First-principles data

Compound & System & Functional & Remark & Average a-axis dynamical effective charge of tantalum [e] & Average Ta Born charge Z* parallel to b [e] & Mean Z*$_{cc}$(Ta) [e] & Average a-axis dynamical effective charge of oxygen [e] & Average O Born charge Z* parallel to b [e] & Mean Z*$_{cc}$(O) [e] \\
\hline
perovskite BaZrO3 with 2 Ta for Zr and 1 Ba vacancy in 8 formula units & lowest arrangement found, stress-free, space group R-3m, pseudocubic axes a ≤ b ≤ c & PBEsol on r2SCAN+rVV10 geometries & not checked against measurements & 7.38 & 7.38 & 7.38 & -2.99 & -2.99 & -2.99 \\